Within r2SCAN, Rb2Au2I5Cl [Cm] (-3% biaxial strain in the (100) plane, other dimensions held) (remark: doubtful: the result may have an error that comes from the set-up or the analysis) is found to have an electron effective mass of 0.16 m_e.
FeNiB2 [P21/m] (+0.8% uniaxial strain along [001]) was studied in PBEsol, where its longest Fe bond length in the first coordination shell equals 2.129 angstrom and its average transverse strain equals -0.300 %.